At the r2SCAN molecular dynamics level, one impact of a neutral 50 eV Ar atom on Si0.5Ge0.5(100)-p(2×2) (clean, buckled dimers) (θ = 0°, aim point 0.1 Å from the topmost Si, impact parameter 0.10 Å to an Si at depth 0.9 Å and 1.97 Å to an Ge at depth 3.1 Å, T = 0 K, depth positive below the host's top atom, negative above) (remark: one trajectory, not a mean) shows a ΔPE at 0.8 fs of -0.02 eV, a ΔPE at 5 fs of 0.08 eV, a ΔPE at 9.2 fs of 0.63 eV, a ΔPE at 13.4 fs of 2.86 eV, a ΔPE at 17.9 fs of 16.16 eV and a ΔPE at 20.1 fs of 23.42 eV.
According to r2SCAN molecular dynamics, the recoil ejection of AlCl from the surface of initially clean Al(100) with 12.6 Cl atoms added per nm² (kick along the outward normal to the group fragment of 1 Al and 1 Cl as a whole with ligands that it shared with its neighbours, which has 4 Al-Al and 1 Cl-Al bonds to the surface and whose Al lies 3.74 Å below the highest atom, 1.27 nm² cell at 0 K, one trajectory after a recoil of 5.922 eV) has a ΔPE at 13.66 fs of 0.85 eV, a ΔPE at 27.33 fs of 1.80 eV, a ΔPE at 40.22 fs of 2.29 eV, a ΔPE at 59.1 fs of 2.63 eV, a ΔPE at 74.43 fs of 2.74 eV and a ΔPE at 94.52 fs of 2.88 eV.
At the r2SCAN molecular dynamics level, the recoil ejection of InBr from the surface of reconstructed amorphous InGaZnO4 with OH, then OH replaced by Br at 6.9 per nm² (InBr launched outward along the surface normal with 8.896 eV, all its atoms moving at one velocity, 3 In-O and 2 In-Br surface bonds, In 1.83 Å below the highest atom, 1.16 nm² cell at 0 K, single run) (remark: a learned potential made the glass) shows a ΔPE at 197.04 fs of 6.13 eV, a ΔPE at 248.04 fs of 6.01 eV, a ΔPE at 305.03 fs of 5.74 eV, a ΔPE at 374.03 fs of 6.27 eV and a ΔPE at 437.03 fs of 6.37 eV.
At the r2SCAN molecular dynamics level, the recoil ejection of HCl from the surface of reconstructed OH-terminated amorphous Al2O3 after addition of HCl at 7.2 per nm² (one trajectory at 0 K in a 1.11 nm² cell, HCl (no covalent bonds to the surface, Cl highest) recoiling as a whole along the outward normal with 0.3336 eV) (remark: may be off, as the trajectory didn't conserve energy well; a learned potential made the glass) shows a ΔPE at 40.3 fs of 0.05 eV, a ΔPE at 83.8 fs of 0.12 eV, a ΔPE at 134.8 fs of 0.13 eV, a ΔPE at 191.8 fs of 0.17 eV and a ΔPE at 254.8 fs of 0.18 eV.
At the r2SCAN molecular dynamics level, one impact of a neutral 35 eV Ar atom on bare MgO(100) slab (incident along the normal, aimed at a point 0.1 Å from the middle of the widest gap between the top atoms, on a line that passes 1.40 Å from O at the top and 1.45 Å from Mg at the top, slab at 0 K, depths below the host's highest atom, negative above it) (remark: the total energy wasn't well conserved; one trajectory, not a mean) shows a ΔPE at 1 fs of -0.05 eV, a ΔPE at 6 fs of -0.04 eV, a ΔPE at 11 fs of 0.23 eV, a ΔPE at 16 fs of 1.98 eV, a ΔPE at 21.4 fs of 8.89 eV and a ΔPE at 25.1 fs of 14.91 eV.
According to r2SCAN molecular dynamics, one impact of a neutral 25 eV Ne atom on initially bare Si(100), with buckled dimers (p(2×2)), after adding 13.5 F per nm² (incident along the normal, aimed at a point 0.1 Å from the highest Si atom, on a line that passes 1.30 Å from F 0.8 Å above the top and 1.50 Å from F 0.6 Å above the top, slab at 0 K, depths below the host's highest atom, negative above it) (remark: one trajectory, not a mean) has a ΔPE at 0.8 fs of 0.00 eV, a ΔPE at 5 fs of 0.20 eV, a ΔPE at 9.3 fs of 2.28 eV, a ΔPE at 14.1 fs of 10.50 eV, a ΔPE at 17.6 fs of 15.31 eV and a ΔPE at 24.9 fs of 9.03 eV.
At the r2SCAN molecular dynamics level, one impact of a neutral 25 eV Ar atom on bare TiN(100) (incident along the normal, aimed at a point 0.1 Å from the middle of the widest gap between the top atoms, on a line that passes 1.40 Å from N at the top and 1.58 Å from N at the top, slab at 0 K, depths below the host's highest atom, negative above it) (remark: one trajectory, not a mean) shows a ΔPE at 1.2 fs of -0.03 eV, a ΔPE at 7.1 fs of -0.03 eV, a ΔPE at 13 fs of 0.25 eV, a ΔPE at 19 fs of 1.99 eV, a ΔPE at 25.5 fs of 8.02 eV and a ΔPE at 32.4 fs of 14.59 eV.
According to r2SCAN molecular dynamics, one impact of a neutral 25 eV Ar atom on H-terminated 4H-SiC(0001) with one H bonded to every topmost Si (perpendicular incidence, target point 0.1 Å from the highest Si, line 0.10 Å from H lying 1.5 Å above the top and 0.10 Å from Si lying at the top, substrate at 0 K, depth zero at the host's highest atom and negative above it) (remark: one trajectory, not a mean) has a ΔPE at 1.2 fs of -0.01 eV, a ΔPE at 7.1 fs of 0.12 eV, a ΔPE at 13 fs of 1.07 eV, a ΔPE at 19 fs of 5.09 eV, a ΔPE at 22.4 fs of 8.08 eV and a ΔPE at 26.5 fs of 5.60 eV.
At the r2SCAN molecular dynamics level, the recoil ejection of OH from the surface of (101) face of α-cristobalite SiO2 carrying 4.9 F per nm² and then 0.6 added HF per nm² (single 8.219 eV recoil event, entire OH fragment knocked perpendicularly away from the surface, initially held by 1 O–Si bond with its O atom 0.61 Å lower than the highest atom, lateral cell area 1.63 nm², 0 K) shows a ΔPE at 5.74 fs of 1.37 eV, a ΔPE at 12.31 fs of 3.15 eV, a ΔPE at 20.28 fs of 4.73 eV, a ΔPE at 31.49 fs of 5.88 eV, a ΔPE at 47.81 fs of 6.36 eV and a ΔPE at 70.31 fs of 6.90 eV.
According to r2SCAN molecular dynamics, one impact of a neutral 50 eV Ar atom on rearranged form of bare β-Si3N4(0001) (incident at 75° from the normal, on a line that passes 0.98 Å from N at the top and 1.38 Å from Si 0.6 Å below the top, slab at 0 K, depths below the host's highest atom, negative above it) (remark: one trajectory, not a mean) has a ΔPE at 0.8 fs of 0.00 eV, a ΔPE at 5 fs of 0.01 eV, a ΔPE at 9.2 fs of 0.03 eV, a ΔPE at 13.4 fs of 0.02 eV, a ΔPE at 17.6 fs of 0.02 eV and a ΔPE at 21.8 fs of 0.08 eV.
At the r2SCAN molecular dynamics level, one impact of a neutral 25 eV Ar atom on uncovered (-111) face of HfO2 in the monoclinic phase (impact at θ_i = 75°, aimed 1.67 Å off Hf lying 0.9 Å below the top and 1.94 Å off O lying 0.4 Å below the top, slab held at 0 K, depths counted downward from the highest host atom, negative above it) (remark: the total energy wasn't well conserved; one trajectory, not a mean) shows a ΔPE at 170.4 fs of 0.88 eV and a ΔPE at 211 fs of 0.93 eV.
At the r2SCAN molecular dynamics level, the recoil ejection of B from the surface of free monolayer of h-BN (kick 25° from the outward normal at a random open azimuth to the B atom, which has 3 B-N bonds to the surface and is outermost, 4.06 nm² cell at 0 K, one trajectory after a recoil of 21.0 eV) shows a ΔPE at 38.08 fs of 16.95 eV and a ΔPE at 50.62 fs of 17.67 eV.